Simulation summary

The initial uptake of RuO4 after the inhibitor acetylacetone (enol) (100 Pa; a full layer wherever it stays) on adsorbate-free Cu(111) against model SiOCH (methylated a-SiO2, 2.8 Si-bound CH3 and 1.4 OH per square nanometre) (precursor pressure of 10 Pa) was studied in transition-state theory on optB88-vdW//r2SCAN+rVV10 (no better than guessing on published processes) (remark: r2SCAN+rVV10 missed its lab check on sticking probabilities; first steps on ideal surfaces, not a film's selectivity; one patch of a glass that a learned potential made; the slab may have a lower form; this approach missed its lab check on selectivity; uptake on Cu(111) may be too high; uptake on SiOCH may be too low), where its orders of magnitude by which uptake on Cu(111) is faster than on SiOCH at 150 °C equals 12.0, its orders of magnitude by which uptake on Cu(111) is faster than on SiOCH at 250 °C equals 10.5 and its orders of magnitude by which uptake on Cu(111) is faster than on SiOCH at 350 °C equals 9.5.